{"formula": "Al4SiO8", "sg": "C2/m", "case": "interstitial Al, in the growth that favours it most", "xc": "r²SCAN with HSE06 band edges", "remark": "further charges may be stable", "defect formation enthalpy with the Fermi energy at midgap [eV]": 3.01}
{"formula": "As₂Se₃", "sg": "P1̄, No. 2", "case": "As self-interstitial, in the growth that favours it most", "xc": "r²SCAN+rVV10 with HSE06 band edges", "defect formation enthalpy with the Fermi energy at midgap [eV]": 1.56}